Computed values

ωB97X-D3(BJ) predicts that the homogeneous gas-phase step Co(2,4-pentanedionate)2 + NH2 ⟶ Co(CH3C(O)CHC(CH2)O)(2,4-pentanedionate) + NH3 (acac: acetylacetonate) has a Hirshfeld charge of Co in the first product of 0.42 e, a newly formed N–H bond distance in product 2 of 1.01 Å, a Mayer bond order of the second product's new nitrogen–hydrogen bond of 1.00 and a partial atomic charge of nitrogen in the second product (Hirshfeld method) of -0.33 e.